{"compound": "hydroxylated α-Al2O3(0001), with 15.3 bridging OH per nm²", "system": "reaction O-H* + O-Y(OH)2* → (O)2Y(OH)* + H2O (condensation; following O-H* + YCp3 → O-Y(C5H5)2* + CpH and then O-Y(C5H5)2* + H2O → O-Y(C5H5)(OH)* + CpH and then O-Y(C5H5)(OH)* + H2O → O-Y(OH)2* + CpH; the grafted Y is bonded to one O and two OH of the surface), 1.37 nm² cell", "method": "r2SCAN+rVV10", "remark": "charges from the smooth valence density", "AIM charge of the reacting H atom in the transition structure [e]": 0.64, "AIM charge of the reacting Y atom in the transition structure [e]": 2.25}
{"compound": "bare Ta(110)", "system": "reaction Et* + H* → C2H6 (ligand's removal by adsorbed hydrogen; following C2H6 → Et* + H*), 1.23 nm² cell", "method": "r2SCAN+rVV10", "Bader partial charge of the reacting hydrogen atom at the transition state [e]": -0.15}
{"compound": "hydroxylated monoclinic HfO2(-111), with 2.3 terminal OH and 2.3 bridging OH per nm²", "system": "reaction O-H* + ZrBr4 → O-ZrBr3* + HBr (first ligand exchange), 1.31 nm² cell", "method": "r2SCAN+rVV10", "remark": "other bonds change too; charges from the smooth valence density", "AIM charge of the reacting H atom in the transition structure [e]": 0.32, "AIM charge of the reacting Zr atom in the transition structure [e]": 2.39, "AIM charge of the reacting Br atom in the transition structure [e]": -0.35}
{"compound": "unpassivated AlN(10-10) surface", "system": "etch step *NH2 + *NH → *N + NH3(g) (NH3 forming from NH2 and a neighbouring NH; once the site has reacted with 3 HBr), simulation box with 0.93 nm² in-plane area", "method": "r2SCAN+rVV10", "remark": "charges from the smooth valence density", "Bader effective charge of the reacting H atom at the reaction's saddle point [e]": 0.42}
{"compound": "OH-covered a-Ta2O5 with 4.7 OH nm⁻²", "system": "reaction O-H* + O-Ti(OiPr)3* → (O)2Ti(OiPr)2* + iPrOH (later ligand exchange; following O-H* + Ti(OiPr)4 → O-Ti(OiPr)3* + iPrOH; the grafted Ti is bonded to two O and one OH of the surface), slab model with a 1.27 nm² lateral cell", "method": "r2SCAN+rVV10", "remark": "one patch of a glass that a learned potential made", "Bader partial charge of the reacting hydrogen atom at the transition state [e]": 0.64, "Bader partial charge of the reacting titanium atom at the transition state [e]": 2.34}
{"compound": "a-SiO2 surface with an areal OH density of 4.1 × 10¹⁴ cm⁻²", "system": "reaction O-H* + O-Y(OH)2* → (O)2Y(OH)* + H2O (condensation; following O-H* + YCp3 → O-Y(C5H5)2* + CpH and then O-Y(C5H5)2* + H2O → O-Y(C5H5)(OH)* + CpH and then O-Y(C5H5)(OH)* + H2O → O-Y(OH)2* + CpH; the grafted Y is bonded to two O and one OH of the surface), simulation box cross-sectional area: 1.45 nm2", "method": "r2SCAN+rVV10", "remark": "a surface group had already gained or lost an atom, unlike in the equation; one patch of a glass that a learned potential made; the starting fragment isn't quite the equation's; charges from the smooth valence density", "AIM charge of the reacting H atom in the transition structure [e]": 0.68, "AIM charge of the reacting Y atom in the transition structure [e]": 2.31}
{"compound": "hydroxylated wurtzite ZnO(10-10), with 3.0 terminal OH, 3.0 bridging OH and 3.0 H2O per nm²", "system": "reaction O-H* + Sn(NMe2)4 → O-Sn(NMe2)3* + HNMe2 (first ligand exchange), 1.34 nm² cell", "method": "r2SCAN+rVV10", "Bader partial charge of the reacting hydrogen atom at the transition state [e]": 0.59, "Bader partial charge of the reacting tin atom at the transition state [e]": 2.25, "Bader partial charge of the reacting nitrogen atom at the transition state [e]": -1.20}